| Crystal | Case | Functional | Remark | Result |
|---|---|---|---|---|
| Si3Ge:B (P-4m2, [B] = 2.5×10²⁰ cm⁻³, 0.694% of Si sites) | ordered alloy, periodic array of neutral dopants, site beside 4 Si, at the undoped r2SCAN lattice, site symmetry -42m, no spin-orbit coupling | LAK on r2SCAN geometries | not checked against measurements; another form is close in energy, and other methods may prefer it | ΔE_VBM (doped minus undoped, host cores aligned) 0.036 eV; VBM spectral weight 98 %; B contribution to the valence band maximum 0.9 %; CBM energy of the doped crystal relative to the pristine CBM, after alignment at the host cores 0.012 eV; CBM spectral weight 100 %; B contribution to the conduction band minimum 0.0 % |
| nitrogen-doped SiGe (F-43m) with a dopant concentration of 3.7×10²⁰ atoms/cm³ (1.56% of the silicon replaced) | chemically ordered alloy, periodic neutral impurities, r2SCAN lattice of the undoped host, spin-orbit coupling neglected | TASK on r2SCAN geometries | not checked against measurements | ΔE_VBM (doped minus undoped, host cores aligned) -0.027 eV; VBM spectral weight 97 %; N contribution to the valence band maximum 0.9 %; CBM energy of the doped crystal relative to the pristine CBM, after alignment at the host cores 0.014 eV; CBM spectral weight 79 %; N contribution to the conduction band minimum 2.0 % |
| β-Ga2O3 (space group C2/m) doped with 9.5×10²⁰ cm⁻³ W substituting for 2.5% of the Ga | neutral impurity under periodic boundary conditions, site surrounded by 6 O, cell held at the undoped r2SCAN lattice, without spin-orbit coupling | r²SCAN | not checked against measurements; dopant states pin the Fermi level, so the carrier count is an estimate | ΔE_VBM (doped minus undoped, host cores aligned) -0.027 eV; VBM spectral weight 99 %; W contribution to the valence band maximum 0.1 %; valence-band-edge spin splitting ΔEv (minority − majority) 0.011 eV; CBM energy of the doped crystal relative to the pristine CBM, after alignment at the host cores 0.082 eV; CBM spectral weight 67 % |
| GaAs (F-43m) with a substitutional carbon concentration of 1.4×10²¹ cm⁻³ (6.25% of the gallium sublattice) | without spin-orbit coupling, periodic arrangement of neutral dopant atoms, undoped bulk r2SCAN cell dimensions | TASK on r2SCAN geometries | not checked against measurements; its carriers are neither clearly free nor bound | ΔE_VBM (doped minus undoped, host cores aligned) -0.038 eV; VBM spectral weight 94 %; C contribution to the valence band maximum 1.1 %; valence-band-edge spin splitting ΔEv (minority − majority) 0.012 eV |
| heavily arsenic-doped 3C-SiC (F-43m, doping concentration 1.8×10²¹ cm⁻³, 3.7% Si-site substitution) | without spin-orbit coupling, periodic arrangement of neutral dopant atoms, undoped bulk r2SCAN cell dimensions | TASK on r2SCAN geometries | not checked against measurements | ΔE_VBM (doped minus undoped, host cores aligned) -0.063 eV; VBM spectral weight 99 %; As contribution to the valence band maximum 0.6 %; CBM energy of the doped crystal relative to the pristine CBM, after alignment at the host cores -0.110 eV; CBM spectral weight 100 %; As contribution to the conduction band minimum 4.8 % |
| carbon-doped InP (F-43m) with a dopant concentration of 3.1×10²⁰ atoms/cm³ (1.56% of the phosphorus replaced) | neutral dopant repeated periodically, cell clamped at the dopant-free r2SCAN+rVV10 lattice, SO coupling ignored | r²SCAN | not checked against measurements | ΔE_VBM (doped minus undoped, host cores aligned) 0.026 eV; VBM spectral weight 99 %; C contribution to the valence band maximum 1.7 %; CBM energy of the doped crystal relative to the pristine CBM, after alignment at the host cores -0.031 eV; CBM spectral weight 98 %; C contribution to the conduction band minimum 1.3 % |
| beta-Ga2O3 (C2/m) containing 3.2×10²¹ hydrogen atoms per cubic centimeter in place of 5.56% of its oxygen atoms | neutral dopant in a periodic supercell, site coordinated by 3 Ga (1 tetrahedral), undoped r2SCAN lattice parameters, Cs site symmetry, without SOC | LAK on r2SCAN geometries | not checked against measurements; another form is close in energy, and other methods may prefer it; its carriers are neither clearly free nor bound | ΔE_VBM (doped minus undoped, host cores aligned) -0.097 eV; VBM spectral weight 82 %; H contribution to the valence band maximum 0.1 %; CBM energy of the doped crystal relative to the pristine CBM, after alignment at the host cores 0.408 eV; CBM spectral weight 90 %; H contribution to the conduction band minimum 3.0 % |
| InGaZnO4 (R3m) with Ta on 11.1% of the In sites (1.4×10²¹ cm⁻³) | crystal with Ga and Zn in separate layers, periodic array of neutral dopants, at the undoped r2SCAN lattice, no spin-orbit coupling | r²SCAN | not checked against measurements; its carriers are neither clearly free nor bound | ΔE_VBM (doped minus undoped, host cores aligned) 0.025 eV; VBM spectral weight 98 %; Ta contribution to the valence band maximum 0.1 %; CBM energy of the doped crystal relative to the pristine CBM, after alignment at the host cores -0.020 eV; CBM spectral weight 98 %; Ta contribution to the conduction band minimum 1.7 % |
| heavily gallium-doped 3C-SiC (F-43m, doping concentration 1.5×10²¹ cm⁻³, 3.12% Si-site substitution) | without spin-orbit coupling, periodic arrangement of neutral dopant atoms, undoped bulk r2SCAN cell dimensions | LAK on r2SCAN geometries | not checked against measurements | ΔE_VBM (doped minus undoped, host cores aligned) 0.147 eV; VBM spectral weight 87 %; Ga contribution to the valence band maximum 4.9 %; CBM energy of the doped crystal relative to the pristine CBM, after alignment at the host cores 0.105 eV; CBM spectral weight 98 %; Ga contribution to the conduction band minimum 2.1 % |
| GaAs (F-43m) with a substitutional selenium concentration of 1.4×10²¹ cm⁻³ (6.25% of the arsenic sublattice) | without spin-orbit coupling, periodic arrangement of neutral dopant atoms, undoped bulk r2SCAN cell dimensions | HSE06 on r2SCAN geometries | not checked against measurements | ΔE_VBM (doped minus undoped, host cores aligned) -0.123 eV; VBM spectral weight 98 %; Se contribution to the valence band maximum 3.4 %; CBM energy of the doped crystal relative to the pristine CBM, after alignment at the host cores -0.185 eV; CBM spectral weight 97 %; Se contribution to the conduction band minimum 3.6 % |
| Si3Ge:As (P-4m2, [As] = 3.8×10²⁰ cm⁻³, 3.12% of Ge sites) | chemically ordered alloy, periodic neutral impurities, r2SCAN lattice of the undoped host, spin-orbit coupling neglected | HSE06 on r2SCAN geometries | not checked against measurements | ΔE_VBM (doped minus undoped, host cores aligned) -0.025 eV; VBM spectral weight 99 %; As contribution to the valence band maximum 0.6 %; CBM energy of the doped crystal relative to the pristine CBM, after alignment at the host cores -0.110 eV; CBM spectral weight 90 %; As contribution to the conduction band minimum 6.0 % |
| 3C-SiC (F-43m) at a substitutional As doping level of 7.6×10²⁰/cm³ (1.56% of Si sites) | without spin-orbit coupling, periodic arrangement of neutral dopant atoms, undoped bulk r2SCAN cell dimensions | TASK on r2SCAN geometries | not checked against measurements | ΔE_VBM (doped minus undoped, host cores aligned) -0.025 eV; VBM spectral weight 99 %; As contribution to the valence band maximum 0.2 %; CBM energy of the doped crystal relative to the pristine CBM, after alignment at the host cores -0.051 eV; CBM spectral weight 100 %; As contribution to the conduction band minimum 2.2 % |
| ZnO (P63mc) with Br on 2.78% of the O sites (1.2×10²¹ cm⁻³) | periodic array of neutral dopants, at the undoped r2SCAN lattice, no spin-orbit coupling | LAK on r2SCAN geometries | not checked against measurements | ΔE_VBM (doped minus undoped, host cores aligned) 0.001 eV; VBM spectral weight 91 %; Br contribution to the valence band maximum 0.4 %; CBM energy of the doped crystal relative to the pristine CBM, after alignment at the host cores 0.027 eV; CBM spectral weight 97 %; Br contribution to the conduction band minimum 0.9 % |
| 4H-SiC (P63mc) with a substitutional Ga concentration of 1.0×10²¹/cm³ (2.08% of Si lattice sites) | dopants: neutral and periodic, site: hexagonal, neighbors: 4 C, lattice: undoped r2SCAN, site symmetry: 3m, SOC: off | TASK on r2SCAN geometries | not checked against measurements; another form is close in energy, and other methods may prefer it | ΔE_VBM (doped minus undoped, host cores aligned) 0.093 eV; VBM spectral weight 92 %; Ga contribution to the valence band maximum 2.7 %; CBM energy of the doped crystal relative to the pristine CBM, after alignment at the host cores 0.081 eV; CBM spectral weight 99 %; Ga contribution to the conduction band minimum 0.8 % |
| heavily doped InGaZnO4 (R3m) in which 1.4×10²¹ zirconium atoms per cm³ replace 11.1% of the zinc atoms | Ga/Zn layer-ordered crystal, periodic neutral dopants, pristine r2SCAN cell, no SOC | LAK on r2SCAN geometries | not checked against measurements | ΔE_VBM (doped minus undoped, host cores aligned) -0.205 eV; VBM spectral weight 68 %; Zr contribution to the valence band maximum 0.3 %; CBM energy of the doped crystal relative to the pristine CBM, after alignment at the host cores -0.029 eV; CBM spectral weight 98 %; Zr contribution to the conduction band minimum 0.7 % |
| Si3Ge (P-4m2) with 4.17% P occupancy of the Si sites (dopant density 1.5×10²¹ cm⁻³) | ordered alloy, periodic array of neutral dopants, site beside 4 Si, at the undoped r2SCAN lattice, site symmetry -42m, no spin-orbit coupling | r²SCAN | not checked against measurements; another form is close in energy, and other methods may prefer it | ΔE_VBM (doped minus undoped, host cores aligned) -0.101 eV; VBM spectral weight 98 %; P contribution to the valence band maximum 2.5 %; CBM energy of the doped crystal relative to the pristine CBM, after alignment at the host cores -0.045 eV; CBM spectral weight 100 %; P contribution to the conduction band minimum 2.1 % |
| ZnO (space group P6_3mc) doped with 8.8×10²⁰ cm⁻³ of Mo replacing 2.08% of the Zn atoms | without spin-orbit coupling, periodic arrangement of neutral dopant atoms, undoped bulk r2SCAN cell dimensions | LAK on r2SCAN geometries | not checked against measurements | ΔE_VBM (doped minus undoped, host cores aligned) -0.014 eV; VBM spectral weight 84 %; Mo contribution to the valence band maximum 0.2 %; valence-band-edge spin splitting ΔEv (minority − majority) 0.003 eV; CBM energy of the doped crystal relative to the pristine CBM, after alignment at the host cores -0.027 eV; CBM spectral weight 98 % |
| InAs (F-43m) with C on 6.25% of the As sites (1.1×10²¹ cm⁻³) | periodic array of neutral dopants, at the undoped r2SCAN+rVV10 lattice, no spin-orbit coupling | r²SCAN | not checked against measurements; the doped cell's gap is inverted | ΔE_VBM (doped minus undoped, host cores aligned) 0.049 eV; VBM spectral weight 97 %; C contribution to the valence band maximum 4.2 %; CBM energy of the doped crystal relative to the pristine CBM, after alignment at the host cores -0.103 eV; CBM spectral weight 96 %; C contribution to the conduction band minimum 3.7 % |
| Si3Ge (P-4m2) with Sb on 12.5% of the Ge sites (1.5×10²¹ cm⁻³) | ordered alloy, periodic array of neutral dopants, at the undoped r2SCAN lattice, no spin-orbit coupling | r²SCAN | not checked against measurements | ΔE_VBM (doped minus undoped, host cores aligned) -0.082 eV; VBM spectral weight 99 %; Sb contribution to the valence band maximum 5.7 %; CBM energy of the doped crystal relative to the pristine CBM, after alignment at the host cores -0.206 eV; CBM spectral weight 93 %; Sb contribution to the conduction band minimum 10 % |
| cadmium-doped InP (F-43m) with a dopant concentration of 7.3×10²⁰ atoms/cm³ (3.7% of the indium replaced) | neutral dopant repeated periodically, cell clamped at the dopant-free r2SCAN+rVV10 lattice, SO coupling ignored | LAK on r2SCAN geometries | not checked against measurements | ΔE_VBM (doped minus undoped, host cores aligned) 0.104 eV; VBM spectral weight 93 %; Cd contribution to the valence band maximum 3.4 %; CBM energy of the doped crystal relative to the pristine CBM, after alignment at the host cores 0.060 eV; CBM spectral weight 98 %; Cd contribution to the conduction band minimum 0.6 % |
| nitrogen-doped SiGe (F-43m) with a dopant concentration of 8.7×10²⁰ atoms/cm³ (3.7% of the germanium replaced) | chemically ordered alloy, ordered neutral dopants, lattice constants fixed at pristine r2SCAN values, dopant site symmetry 3m, SOC neglected | LAK on r2SCAN geometries | not checked against measurements; another form is close in energy, and other methods may prefer it | ΔE_VBM (doped minus undoped, host cores aligned) -0.043 eV; VBM spectral weight 88 %; N contribution to the valence band maximum 1.7 %; valence-band-edge spin splitting ΔEv (minority − majority) 0.000 eV |
| ZnO:Sb (P63mc, [Sb] = 2.6×10²¹ cm⁻³, 6.25% of Zn sites) | periodic array of neutral dopants, at the undoped r2SCAN lattice, site symmetry 1, no spin-orbit coupling | r²SCAN | not checked against measurements; another form is close in energy, and other methods may prefer it | ΔE_VBM (doped minus undoped, host cores aligned) -0.006 eV; VBM spectral weight 71 %; Sb contribution to the valence band maximum 0.5 %; CBM energy of the doped crystal relative to the pristine CBM, after alignment at the host cores 0.685 eV; CBM spectral weight 65 %; Sb contribution to the conduction band minimum 13 % |
| tetragonal SnO2 (P42/mnm) with 6.25% of the Sn atoms replaced by Si (1.7×10²¹ cm⁻³) | without spin-orbit coupling, periodic arrangement of neutral dopant atoms, undoped bulk r2SCAN cell dimensions | r²SCAN | not checked against measurements | ΔE_VBM (doped minus undoped, host cores aligned) 0.190 eV; VBM spectral weight 87 %; Si contribution to the valence band maximum 0.0 %; CBM energy of the doped crystal relative to the pristine CBM, after alignment at the host cores -0.066 eV; CBM spectral weight 99 %; Si contribution to the conduction band minimum 2.2 % |
| ZnO:Mo (P63mc, [Mo] = 2.6×10²¹ cm⁻³, 6.25% of Zn sites) | without spin-orbit coupling, periodic arrangement of neutral dopant atoms, undoped bulk r2SCAN cell dimensions | HSE06 on r2SCAN geometries | not checked against measurements; its carriers are neither clearly free nor bound | ΔE_VBM (doped minus undoped, host cores aligned) -0.077 eV; VBM spectral weight 73 %; Mo contribution to the valence band maximum 0.3 %; valence-band-edge spin splitting ΔEv (minority − majority) 0.025 eV; CBM energy of the doped crystal relative to the pristine CBM, after alignment at the host cores -0.258 eV; CBM spectral weight 96 % |
| molybdenum-doped In2O3 (Ia-3) with [Mo_In] = 1.9×10²¹ cm⁻³ (6.25% of that sublattice) | periodically repeated neutral dopants, site with 6 O neighbors and point symmetry -3, r2SCAN lattice constants of the pristine host, no SOC | LAK on r2SCAN geometries | not checked against measurements; another form is close in energy, and other methods may prefer it; dopant states pin the Fermi level, so the carrier count is an estimate | ΔE_VBM (doped minus undoped, host cores aligned) -0.048 eV; VBM spectral weight 85 %; Mo contribution to the valence band maximum 0.5 %; valence-band-edge spin splitting ΔEv (minority − majority) 0.032 eV; CBM energy of the doped crystal relative to the pristine CBM, after alignment at the host cores 0.131 eV; CBM spectral weight 77 % |
| Si3Ge (P-4m2) doped with 7.5×10²⁰ cm⁻³ phosphorus (6.25% of the Ge sites) | chemically ordered alloy, periodic neutral impurities, r2SCAN lattice of the undoped host, spin-orbit coupling neglected | HSE06 on r2SCAN geometries | not checked against measurements | ΔE_VBM (doped minus undoped, host cores aligned) -0.064 eV; VBM spectral weight 98 %; P contribution to the valence band maximum 1.4 %; CBM energy of the doped crystal relative to the pristine CBM, after alignment at the host cores -0.106 eV; CBM spectral weight 97 %; P contribution to the conduction band minimum 4.4 % |
| GaAs (F-43m) with Ge on 3.7% of the Ga sites (8.1×10²⁰ cm⁻³) | periodic array of neutral dopants, at the undoped r2SCAN lattice, no spin-orbit coupling | HSE06 on r2SCAN geometries | not checked against measurements | ΔE_VBM (doped minus undoped, host cores aligned) -0.048 eV; VBM spectral weight 99 %; Ge contribution to the valence band maximum 0.6 % |
| SiGe (F-43m) with Sb on 1.56% of the Ge sites (3.7×10²⁰ cm⁻³) | ordered alloy, periodic array of neutral dopants, at the undoped r2SCAN lattice, no spin-orbit coupling | TASK on r2SCAN geometries | not checked against measurements | ΔE_VBM (doped minus undoped, host cores aligned) -0.023 eV; VBM spectral weight 100 %; Sb contribution to the valence band maximum 1.1 %; CBM energy of the doped crystal relative to the pristine CBM, after alignment at the host cores -0.045 eV; CBM spectral weight 99 %; Sb contribution to the conduction band minimum 2.7 % |
| ZnO (P63mc) with Ga on 6.25% of the Zn sites (2.6×10²¹ cm⁻³) | periodic array of neutral dopants, at the undoped r2SCAN lattice, no spin-orbit coupling | TASK on r2SCAN geometries | not checked against measurements | ΔE_VBM (doped minus undoped, host cores aligned) -0.033 eV; VBM spectral weight 81 %; Ga contribution to the valence band maximum 0.1 %; CBM energy of the doped crystal relative to the pristine CBM, after alignment at the host cores -0.306 eV; CBM spectral weight 97 %; Ga contribution to the conduction band minimum 6.6 % |
| SnO2 (P42/mnm) with Se on 2.08% of the O sites (1.1×10²¹ cm⁻³) | periodic array of neutral dopants, at the undoped r2SCAN lattice, site symmetry m, no spin-orbit coupling | HSE06 on r2SCAN geometries | not checked against measurements; another form is close in energy, and other methods may prefer it | ΔE_VBM (doped minus undoped, host cores aligned) -0.074 eV; VBM spectral weight 87 %; Se contribution to the valence band maximum 0.8 %; CBM energy of the doped crystal relative to the pristine CBM, after alignment at the host cores 0.117 eV; CBM spectral weight 96 %; Se contribution to the conduction band minimum 2.0 % |
| InP (F-43m) with a substitutional sulfur concentration of 1.2×10²¹ cm⁻³ (6.25% of the phosphorus sublattice) | neutral dopant repeated periodically, cell clamped at the dopant-free r2SCAN+rVV10 lattice, SO coupling ignored | HSE06 on r2SCAN geometries | not checked against measurements | ΔE_VBM (doped minus undoped, host cores aligned) -0.115 eV; VBM spectral weight 96 %; S contribution to the valence band maximum 2.4 %; CBM energy of the doped crystal relative to the pristine CBM, after alignment at the host cores -0.218 eV; CBM spectral weight 96 %; S contribution to the conduction band minimum 3.5 % |
| Bi-doped Ge (Fd-3m, 6.8×10²⁰ cm⁻³, 1.56 at.% substitutional Bi) | neutral dopants in a periodic supercell, undoped r2SCAN lattice parameters, without SOC, CBM taken at L | HSE06 on r2SCAN geometries | not checked against measurements | ΔE_VBM (doped minus undoped, host cores aligned) -0.041 eV; VBM spectral weight 99 %; Bi contribution to the valence band maximum 2.2 %; CBM energy of the doped crystal relative to the pristine CBM, after alignment at the host cores -0.100 eV; CBM spectral weight 95 %; Bi contribution to the conduction band minimum 2.8 % |